Simulation summary

PET-OMAD-S (machine-learned potential) gives CdGeAs2 (Pmm2) an energy relative to the ordered I-42d structure of 52.41 meV per atom. PBE+rVV10L gives CuGaSe2 (Pmn21) (remark: doubtful: it includes the strain energy of another functional's geometry) an energy relative to the ordered I-42d structure of 56.19 meV per atom. DFT (PBE) predicts that LiGaSe2 (Cm, No. 8) has an energy relative to the ordered I-42d structure of 102.8 meV per atom. HSEsol predicts that CuGaS2 (Ama2, No. 40) (remark: doubtful: it includes the strain energy of another functional's geometry) has an energy relative to the ordered I-42d structure of 56.26 meV per atom.